First-principles data

Within rev-vdW-DF2//r²SCAN+rVV10, the reaction Si2H5* → SiH2* + SiH3* (decomposition of an adsorbed fragment; the group's SiH3 moves to a surface Ge atom that is bonded to its site, and its Si atom bonds to a surface Ge atom that is bonded to its site) at neighbouring atoms of two dimers in one row (Ge-Si2H5 and Ge-H) on otherwise clean Ge(001)-2×1 (2.56 nm² cell) (remark: not checked against measurements) is found to have a reaction energy for forming the product at the most favorable site found of 0.04 eV.